Simulation summary

Fr2SiCl6 (Fm-3m) by r2SCAN+rVV10 => Vzz(Fr) 0.00 ×10²¹ V/m², Vzz(Si) 0.00 ×10²¹ V/m², Vzz(Cl) 18.9 ×10²¹ V/m², asymmetry parameter η of the Cl EFG tensor 0.00, Cl quadrupolar coupling constant CQ (absolute value) 37.4 MHz, position of the highest-frequency peak in the chlorine NQR spectrum 18.7 MHz
Fe2ScB2C (I4/mmm) by r2SCAN meta-GGA => Vzz(B) -1.54 ×10²¹ V/m², asymmetry parameter η of the B EFG tensor 0.00, B quadrupolar coupling constant CQ (absolute value) 1.51 MHz, position of the highest-frequency peak in the boron NQR spectrum 0.753 MHz, Vzz(C) -2.51 ×10²¹ V/m², asymmetry parameter η of the C EFG tensor 0.00
In8PtO8 (Fm-3m) by r2SCAN meta-GGA => Vzz(Pt) 0.00 ×10²¹ V/m², Vzz(O) 3.93 ×10²¹ V/m², asymmetry parameter η of the O EFG tensor 0.00, O quadrupolar coupling constant CQ (absolute value) 2.44 MHz, position of the highest-frequency peak in the oxygen NQR spectrum 0.731 MHz
MgCa2P2 (Cmc21) by r2SCAN meta-GGA => Vzz(Mg) 0.96 ×10²¹ V/m², asymmetry parameter η of the Mg EFG tensor 0.79, Mg quadrupolar coupling constant CQ (absolute value) 4.60 MHz, position of the highest-frequency peak in the magnesium NQR spectrum 1.26 MHz
HfTlCsCl6 (P-31c) by r2SCAN+rVV10 => Vzz(Cs) 4.55 ×10²¹ V/m², asymmetry parameter η of the Cs EFG tensor 0.00, Cs quadrupolar coupling constant CQ (absolute value) 0.378 MHz, position of the highest-frequency peak in the cesium NQR spectrum 0.081 MHz, Vzz(Tl) 6.39 ×10²¹ V/m², asymmetry parameter η of the Tl EFG tensor 0.00
Cr2Mo2V3 (C2/m) by r2SCAN meta-GGA => Vzz(Mo) 0.71 ×10²¹ V/m², asymmetry parameter η of the Mo EFG tensor 0.42, Mo quadrupolar coupling constant CQ (absolute value) 0.380 MHz, position of the highest-frequency peak in the molybdenum NQR spectrum 0.110 MHz, Vzz(Cr) 1.09 ×10²¹ V/m², asymmetry parameter η of the Cr EFG tensor 0.37
CaPb2SnSe4 (P2/m) by r2SCAN+rVV10 => Vzz(Ca) 0.24 ×10²¹ V/m², asymmetry parameter η of the Ca EFG tensor 0.07, Ca quadrupolar coupling constant CQ (absolute value) 0.241 MHz, position of the highest-frequency peak in the calcium NQR spectrum 0.052 MHz, Vzz(Sn) 0.63 ×10²¹ V/m², asymmetry parameter η of the Sn EFG tensor 0.14
K4NpO10S2Cl (P2/c) by r2SCAN+U => Vzz(S) 2.38 ×10²¹ V/m², asymmetry parameter η of the S EFG tensor 0.74, S quadrupolar coupling constant CQ (absolute value) 3.99 MHz, position of the highest-frequency peak in the sulfur NQR spectrum 2.17 MHz, Vzz(Cl) -0.66 ×10²¹ V/m², asymmetry parameter η of the Cl EFG tensor 0.68